Computed values

(111) surface of β-PbF$_2$, reaction Pb* + 2 F* + 2 HCl(g) → Pb vacancy + PbCl2(g) + 2 HF(g) at a top Pb atom (originally bonded to 7 F), surface area of 1.35 nm² per cell; rev-vdW-DF2//r2SCAN+rVV10 (remark: r2SCAN+rVV10 missed its lab check on which materials etch; may include a rearrangement of the surface; the vacancy's form may be peculiar to r2SCAN+rVV10); overall reaction energy per atom removed: 2.54 eV